{"compound": "triclinic C24H32CuN4O6", "space_group": "P-1", "method": "r2SCAN+rVV10", "volume magnetization μ_0M [T]": 0.020}
{"compound": "orthorhombic RhFe2Cr", "space_group": "Pmm2", "method": "DFT-r2SCAN", "volume magnetization μ_0M [T]": 0.69, "spin polarization of the density of states at the Fermi level [%]": -57}
{"compound": "rocksalt BiNp", "method": "r2SCAN+rVV10", "volume magnetization μ_0M [T]": 0.69, "spin polarization of the density of states at the Fermi level [%]": 68}
{"compound": "monoclinic NpPbTl2Cl8", "space_group": "P2/m", "method": "r2SCAN+U", "volume magnetization μ_0M [T]": 0.083}
{"compound": "orthorhombic Pt3KO6", "space_group": "Cmmm", "method": "DFT-r2SCAN", "volume magnetization μ_0M [T]": 0.060, "spin polarization of the density of states at the Fermi level [%]": -44}
{"compound": "orthorhombic Ag5La6Sb", "space_group": "Immm", "method": "DFT-r2SCAN", "volume magnetization μ_0M [T]": 0.068, "spin polarization of the density of states at the Fermi level [%]": 32}
{"compound": "rhombohedral Ba7GaB6O18", "space_group": "R-3", "method": "DFT-r2SCAN", "volume magnetization μ_0M [T]": 0.025, "spin polarization of the density of states at the Fermi level [%]": -99}
{"compound": "Ta7Co6", "space_group": "R-3m", "method": "DFT-r2SCAN", "volume magnetization μ_0M [T]": 0.065, "spin polarization of the density of states at the Fermi level [%]": -10}
{"compound": "α-Ni2P2O7", "space_group": "P2_1/c", "method": "r2SCAN+U", "volume magnetization μ_0M [T]": 0.098}
{"compound": "monoclinic RuZnSr2O6", "space_group": "C2/m", "method": "DFT-r2SCAN", "volume magnetization μ_0M [T]": 0.19, "spin polarization of the density of states at the Fermi level [%]": 100}
{"compound": "tetragonal CuCe2O2Se2", "space_group": "P4_2/nmc", "method": "DFT-r2SCAN", "volume magnetization μ_0M [T]": 0.090, "spin polarization of the density of states at the Fermi level [%]": 100}
{"compound": "tetragonal Pd5Co3", "space_group": "P4/mmm", "method": "DFT-r2SCAN", "volume magnetization μ_0M [T]": 0.84, "spin polarization of the density of states at the Fermi level [%]": -64}
{"compound": "rhombohedral PuCe6O12", "space_group": "R-3", "method": "r2SCAN+U", "volume magnetization μ_0M [T]": 0.31, "spin polarization of the density of states at the Fermi level [%]": 100}
{"compound": "Y2CrVO8", "space_group": "F222", "method": "r2SCAN+U", "volume magnetization μ_0M [T]": 0.073}
{"compound": "triclinic Na5Cu3P4O16", "space_group": "P-1", "method": "DFT-r2SCAN", "volume magnetization μ_0M [T]": 0.071, "spin polarization of the density of states at the Fermi level [%]": -100}
{"compound": "PbCr3S5", "space_group": "C2/m", "method": "DFT-r2SCAN", "volume magnetization μ_0M [T]": 0.013, "spin polarization of the density of states at the Fermi level [%]": 74}
{"compound": "CsPbMnCl6", "space_group": "P1", "method": "r2SCAN+U+rVV10", "volume magnetization μ_0M [T]": 0.19}
{"compound": "tetragonal Pu4PaO10", "space_group": "I4/m", "method": "r2SCAN+U", "volume magnetization μ_0M [T]": 0.99, "spin polarization of the density of states at the Fermi level [%]": 100}
{"compound": "rhombohedral MnHgSe2", "space_group": "R-3m", "method": "r2SCAN+rVV10", "volume magnetization μ_0M [T]": 0.38, "spin polarization of the density of states at the Fermi level [%]": 98}
{"compound": "KGd(SeO4)2", "space_group": "P-3m1", "method": "DFT-r2SCAN", "volume magnetization μ_0M [T]": 0.38}
{"compound": "hexagonal Ta3CrSe6", "space_group": "P6_322", "method": "DFT-r2SCAN", "volume magnetization μ_0M [T]": 0.18, "spin polarization of the density of states at the Fermi level [%]": 82}
{"compound": "monoclinic PtPd3Co2", "space_group": "C2/m", "method": "DFT-r2SCAN", "volume magnetization μ_0M [T]": 0.77, "spin polarization of the density of states at the Fermi level [%]": -66}
{"compound": "cubic Mg7Y", "space_group": "Fm-3m", "method": "DFT-r2SCAN", "volume magnetization μ_0M [T]": 0.11, "spin polarization of the density of states at the Fermi level [%]": -15}
{"compound": "monoclinic Cr2AlSrO8", "space_group": "Cm", "method": "r2SCAN+U", "volume magnetization μ_0M [T]": 0.071, "spin polarization of the density of states at the Fermi level [%]": 100}
{"compound": "monoclinic PuTlLiCl5", "space_group": "C2/c", "method": "r2SCAN+U", "volume magnetization μ_0M [T]": 0.24}
{"compound": "tetragonal Co4YCaP4", "space_group": "P4/mmm", "method": "DFT-r2SCAN", "volume magnetization μ_0M [T]": 0.26, "spin polarization of the density of states at the Fermi level [%]": 8}
{"compound": "cubic Fe6Sc12Sb", "space_group": "Im-3", "method": "DFT-r2SCAN", "volume magnetization μ_0M [T]": 0.23, "spin polarization of the density of states at the Fermi level [%]": -22}
{"compound": "orthorhombic Fe2CoCeO6", "space_group": "Pnn2", "method": "r2SCAN+U", "volume magnetization μ_0M [T]": 0.29}
{"compound": "monoclinic Eu2CsI5", "space_group": "P2_1/c", "method": "r2SCAN+rVV10", "volume magnetization μ_0M [T]": 0.50}
{"compound": "Ni2Rh5Pt", "space_group": "I4/mmm", "method": "DFT-r2SCAN", "volume magnetization μ_0M [T]": 0.55, "spin polarization of the density of states at the Fermi level [%]": -34}
{"compound": "rhombohedral Fe9ZrHf2", "space_group": "R-3m", "method": "DFT-r2SCAN", "volume magnetization μ_0M [T]": 1.25, "spin polarization of the density of states at the Fermi level [%]": -13}
{"compound": "rhombohedral Np3YK4S8", "space_group": "R-3m", "method": "r2SCAN+rVV10", "volume magnetization μ_0M [T]": 0.33}